cubic Cu₅Sn (F4̄3m), Cd substituting for Sn, 1-in-4 replacement by LAK (remark: doubtful: it includes the strain energy of another functional's geometry) => substitution energy -0.1 eV
titanium nitride, Ni substituting for Ti, 1-in-16 replacement by r2SCAN+rVV10 => substitution energy 4.4 eV
La2Au3ZnGa4 (P-4m2), Ge substituting for Ga (site 1 of 3), 1 in 16 by r²SCAN => substitution energy 0.3 eV
orthorhombic Ag₂TeSe₄ (Pbam), P substituting for Se (2-fold site), 1-in-16 replacement by mBEEF (remark: doubtful: it includes the strain energy of another functional's geometry) => substitution energy -0.1 eV
tetragonal EuIrAl₄Si₂ (P4/mmm), Ni substituting for Ir, 1-in-4 replacement by GGA-PBEsol => substitution energy 1.0 eV
Ta4MoSi3C8 (P3m1), Ge substituting for C (site 4 of 8), 1 in 24 by PET-OMat-S (machine-learned potential) => substitution energy 0.5 eV
tetragonal Mg₄RhCu₃ (P4/mmm), Fe substituting for Rh, 1-in-4 replacement by r²SCAN => substitution energy 2.1 eV
tetragonal zircon BiVO4 (I41/amd), Gd substituting for Bi, 1 in 6 by r²SCAN (remark: doubtful: it includes the strain energy of another functional's geometry) => substitution energy -6.8 eV